1. BiBaLi (11-20) surface [P6_3/mmc, #194], 5.0 Å film: r2SCAN computed band gap 0.82 eV
2. RuMg3 [I4/mmm, #139]: LDA D(E) averaged from about 0.4 eV below to about 0.4 eV above EF 0.568 states/eV per atom